DFT results

## Ni(CO)4 adsorbed on Al/Ni-terminated NiAl(110)
rev-vdW-DF2 results
remark: this method missed its lab check on binding energies
harmonic ΔG_ads at 200 °C, 10 Pa: 0.74 eV
harmonic ΔG_ads at 300 °C, 10 Pa: 1.00 eV
harmonic ΔG_ads at 400 °C, 10 Pa: 1.26 eV

## unimolecular decomposition CrOCl₃⁻ → Cl + CrOCl₂⁻ in vacuum
ωB97M-V//ωB97X-D3(BJ) results
remark: not checked against measurements; unsure, as CCSD(T) disagrees
dissociation energy D_0: 3.54 eV

## formation of [Co(C₂H₃O₃)(H₂O)₄]⁺ from [Co(H₂O)₆]²⁺ and C₂H₃O₃⁻ with release of 2 H₂O in aqueous solution, ligand, in any protonation state: glycolate
r2SCAN-D4/SMD//B3LYP-D4 with no outer waters results
remark: the same calculation in ωB97M-V/SMD missed its lab check; the method's mean absolute error on like measurements is 8.8 log units
log10 of the stability constant at 25 °C: 6.0

## (0001)-oriented α-Al₂O₃ with a hydroxylated surface (15.3 bridging OH sites/nm²), band of the bend of OH bonded to two Al (the lower in wavenumber of 2 such; 2 modes per cell) at the reacting site before the step O-H* + Hf(OMe)4 → O-Hf(OMe)3* + MeOH, 1.4 nm² cell
DFT (PBEsol) results
remark: not checked against measurements; less sure, as it couples to atoms that were held
IR band intensity per simulation cell (electric field along the surface normal): 5.7 km/mol

## aqueous-phase Ge–H scission of GeF₃-H by the HF₂⁻ ion, 3 further explicit waters, etchant at 1 mol/L, associative path
LC-ωPBE-D3(BJ)/SMD//B3LYP-D4 results
remark: this method missed its lab check; no saddle was found, so a constrained structure stands in for it; in ωB97M-V/SMD it lies below a neighboring minimum, so is no barrier from that side
Gibbs free energy of the first transition state (Ge-F bond formation) relative to the separated reactants at 25 °C: 34.2 kJ/mol

## α-Ti (P6₃/mmc), migration of the F interstitial, path: the lowest for long-range travel
r2SCAN meta-GGA results
remark: the same calculation in PBEsol missed its lab check
minimum eigenvalue of ΔP_ij = P_ij(saddle) − ⟨P_ij(ground state)⟩, averaged over orientations, P being the elastic dipole tensor (positive for expansion): 3.2 eV
middle eigenvalue of ΔP = P_saddle − ⟨P_ground state⟩, with ⟨ ⟩ the average over orientations (positive for lattice expansion): 5.2 eV
largest eigenvalue of ΔP_ij = P_ij(saddle) − ⟨P_ij(ground state)⟩ averaged over orientations (positive for lattice expansion): 5.3 eV

## CHNH* → CH* + NH* on Si-terminated tetragonal WSi₂(112)
rev-vdW-DF2 results
remark: this method missed its lab check; the surface itself rearranges
activation energy (E_a) relative to the adsorbed reactant state: 0.84 eV

## amorphous indium gallium zinc oxide with an atomic ratio of In:Ga:Zn = 3:1:2, O atom (bonded to 2 In and 1 Ga; 1.69 Å from the defect) at interstitial H (charge -1; as a hydroxyl; nearest metals Zn at 2.3 Å, Ga at 2.4 Å, Zn at 2.7 Å, In at 2.8 Å and Ga at 2.8 Å)
r2SCAN meta-GGA results
remark: not checked against measurements; a learned potential made the glass; it may ionize in a larger cell; metals trap two of the electrons, and in HSE06 such forms are almost never as stable as charge +1; includes a lasting rearrangement of the glass; without the cell's charged background, about 0.2 eV higher per unit of positive charge; with the core hole its sign may differ
O 1s binding energy shift in the initial-state approximation, relative to the O mean in the pristine film: 0.12 eV
O 1s BE shift (initial state only, same atom, defective minus pristine): 0.31 eV

## the gas-phase dissociative ionization e⁻ + IrCl(PF3) → Ir(PF3)⁺ + Cl + 2 e⁻
r2SCAN-D4//ωB97X-D3(BJ) results
remark: not checked against measurements
thermodynamic threshold (T = 0 K): 11.80 eV

## Langmuir–Hinshelwood step Al(N(CH₃)₂)2* + RuCl₄* → Al(N(CH₃)₂)2Cl* + RuCl₃* on the Al-terminated RuAl(100) slab
optB88-vdW//rev-vdW-DF2 results
remark: the same calculation in rev-vdW-DF2 missed its lab check; close to its periodic image, so may depend on the cell's size
activation energy E_a (reference: reactants adsorbed separately): 0.02 eV

## amorphous SiO2, reaction Si-O + H2O → Si-OH + H-O of one molecule with one Si-O bond, at one 1.63 Å bond picked for a low transition state, with the attacked Si bonded to 4 O, and the leaving O to 2 Si at an angle of 117° to the bond
PBE0-D3(BJ) on r2SCAN+rVV10 geometries results
remark: barely checked against measurements; a learned potential made the glass; probably about 0.2 eV too low, to judge by coupled cluster on molecules; the attacked bond doesn't fully break
energy of the transition state with respect to the separated reactants (free molecule and glass): 0.47 eV
activation energy relative to the molecule's lowest-energy state next to the bond: 0.80 eV

## bare (110)-oriented molybdenum surface, C atom (in C3H9Si; bonded to 3 H and Si, and to Mo of the surface; one of 2 alike) of the adsorbed product of the step SiMe3(NMe2) → SiMe3* + NMe2*, coverage 0.89 per nm²
r2SCAN ΔSCF on r2SCAN+rVV10 geometries results
remark: its lab check passed, but had no case like this; the product may have lower forms
binding energy E_b of the carbon 1s level with respect to the Fermi energy after calibration to one experimental line: 284.01 eV